ordered Ta₂.₅Nb₀.₅Si₂ (P4/m, tetragonal)
functional: r²SCAN
density of electronic states g(E) within roughly 0.2 eV on either side of the Fermi level: 0.553 states/eV per atom

Sn₂Pd₄Mg₃ (P-3m1, trigonal)
functional: HSE
density of electronic states g(E) within roughly 0.2 eV on either side of the Fermi level: 0.245 states/eV per atom